We ran r²SCAN+rVV10+SOC on the (001) surface of CaPtH4 (Immm) (10.2 Å film) and found that its surface energy is 0.35 J/m2.
When a neutral Mg vacancy (next to 4 Ga and 8 Mg) in Mg6GaSn (P4/mmm) (32-atom cell, from the pure elements) is calculated with r²SCAN+D3(BJ), the defect formation energy is 0.70 eV.
We ran HSE06+D3(BJ) on an isolated sheet of monoclinic TiSn₂TaS₈ (P2/m) (1-layer slab) and found that its theoretical VBM–CBM gap is 0.00 eV.
When neutral Hf_Y in tetragonal Y₂HfIr₃ (P4/mmm) (24-atom supercell, referenced to the pure elements) is calculated with r²SCAN+SOC (remark: doubtful: it includes the strain energy of another functional's geometry), the defect formation energy is 0.06 eV.
When a (0 0 1)-oriented surface of tetragonal Ta₂Cr (I4/mmm) (4.8 Å thick) is calculated with MACE-MPA-0 (machine-learned potential), the surface energy is 2.61 J/m2.
When a (1 1 0)-oriented surface of tetragonal Ta₃V₂C₅ (I4/mmm) (8.7 Å thick) is calculated with DFT-r2SCAN, the density of states within about 0.2 eV of the Fermi energy is 0.529 states/eV per atom.
We ran DFT-r2SCAN on a (1 0 0)-oriented surface of tetragonal CeOsSi₃ (I4mm) (6.2 Å thick) and found that its work function φ is 4.22 eV.
When rhombohedral HgSiO₃ (R3̄c) is calculated with DFT-HSE06, the volume per atom is 9.5 Å^3/atom.
When neutral V_Cd (site 4 of 5) in trigonal ordered Cd₀.₆₂₅Zn₀.₃₇₅S (P3m1) (48-atom supercell, referenced to the pure elements) is calculated with DFT (LDA) (remark: doubtful: it includes the strain energy of another functional's geometry), the defect formation energy is 4.00 eV.
We ran HSE03 on a (0001)-oriented surface of hexagonal HoH₃O₃ (3.5 Å thick) (remark: doubtful: the cells may be in different spin or electronic states, so their differences needn't come from the stated change) and found that its theoretical VBM–CBM gap is 5.37 eV.
When a neutral C vacancy (next to 1 Hf, 3 W and 2 Zr) in HfZrW2C4 (C2/m) (32-atom cell) is calculated with r²SCAN+SOC, the density of states within about 0.4 eV of the Fermi energy is 0.299 states/eV per atom.
We ran HISS on rhombohedral ordered W₀.₁₂₅Mo₀.₈₇₅ (R3̄m) and found that its density of states within about 0.4 eV of the Fermi energy is 0.398 states/eV per atom.
When Rh_Ti in γ-TiAl (12.5% Rh-doped) is calculated with DFT-r2SCAN, the density of states within about 0.4 eV of the Fermi energy is 0.825 states/eV per atom.
We ran PET-MAD-S 1.6 (machine-learned potential) on W8Ru (I4/mmm) and found that its volume per atom is 15.7 Å^3/atom.
When HfZrCoSi2 (I-4m2) is calculated with DFT-HSE06, the theoretical VBM–CBM gap is 0.00 eV.
When I_Se (next to 3 Mg and 1 Zn) in trigonal MgZn₅S₄Se₂ (P3m1) (substitution level 1/6) is calculated with DFT-HSE06, the theoretical width of the largest electronic gap close to E_F is 2.321 eV and the theoretical energy separation between the highest filled and lowest empty states is 0.000 eV.
When monoclinic HfSnS₄ (C2/c) is calculated with HSE06+D3, the avg. interlayer spacing is 6.080 Å.
We ran HISS+SOC on a (1 0 0)-oriented surface of tetragonal YAuO (P4/nmm) (7.6 Å thick) and found that its VBM depth below vacuum is 4.01 eV.
We ran DFT-HSE06 on hexagonal Rh₂Al₅ (P6₃/mmc) and found that its density of states within about 0.4 eV of the Fermi energy is 0.114 states/eV per atom.
When trigonal Ca₂MgO₃ (P3̄m1) is calculated with r²SCAN+D3(BJ), the m_e* is 0.68 m_e.
We ran DFT-HSE06 on PdNi7 (Fm-3m) (remark: doubtful: the average over energy may be far from the value at the Fermi level itself, and can even change the other way) and found that its spin polarization near the Fermi level is -50.48 %.
We ran PBEsol+DMFT on a neutral Cr-on-Ti antisite in Ti2Cr2CN3 (R-3m) (32-atom cell) and found that its largest paramagnetic-state d-shell local moment at long times is 2.380 Bohr magnetons and its maximum equal-time d-shell moment is 2.800 Bohr magnetons.
When V6CrGa (Pm-3) is calculated with DFT-PBEsol, the volume per atom is 12.8 Å^3/atom.
We ran r²SCAN+SOC on the (110) surface of LaY4Al5 (P4/mmm) (10.2 Å film) and found that its density of states within about 0.2 eV of the Fermi energy is 0.500 states/eV per atom.